{"formula": "AlN(10-10), with one NH2 on each top Al and one H on each top N, after adsorbing 8.6 HF per nm²", "case": "reaction HF(g) → HF(surface, split or whole), periodic surface cell, 0.93 nm² in area", "xc": "r2SCAN+rVV10", "remark": "not checked against measurements; a rebuilt layer, which a real surface needn't reach", "mean ΔE_rxn from zero up to this coverage [eV]": -1.83, "mean ΔE_rxn from 6.5 nm⁻² up to this coverage [eV]": -1.99}